TM gives the (11-20) surface of RbNaTlBi (R3m) (5.3 Å film) an ionization potential (IP) of 2.43 eV.

DFT-PBEsol gives the (11-20) surface of RbSbTe2 (R3m) (8.9 Å film) an ionization potential (IP) of 4.11 eV.

N12 gives the (1 0 0) surface of ordered Sr0.5Ca0.5Te2 (P4/nbm, #125) (t_film = 13.7 Å) an ionization potential (IP) of 4.26 eV.

DFT-PBEsol predicts that the (1 1 0) surface of Cd2SPo (I-42d, #122) (t_film = 6.7 Å) has an ionization potential (IP) of 5.22 eV.